* Ra3Sn2Te6 (R-3c), interstitial H: r2SCAN, against HSE06's band edges defect's acceptor level, above the valence-band top 1.00 eV, formation energy of interstitial H⁺ at the valence-band top 0.73 eV
* Y3SbTe6 (C2/m): r2SCAN+rVV10 energy of formation -1.23 eV per atom
* CuCdZnTe3 (Cm), (312) surface: r2SCAN+rVV10 surface energy 0.47 J/m²
* Hf4TlC2Bi3 (#166): r²SCAN shear modulus 20 GPa, Young's modulus 55 GPa